* wurtzite GaN (space group No. 186), Mn–Cd defect pair (Mn_Ga–Cd_Ga), charge -1, spin 2, about Cs symmetry, nucleus: Ga with 4 N at 1.90 to 1.96 Å, 3.2 Å from the atom with the most spin, mean of 2 alike: r2SCAN on HSE06 geometries (remark: the isotropic part lacks core polarization; in a test radical the isotropic part was over 25% off the all-electron value) isotropic ⁶⁹Ga hyperfine coupling a 29.3 MHz, axial ⁶⁹Ga hyperfine coupling b (A∥ = a + 2b) 1.69 MHz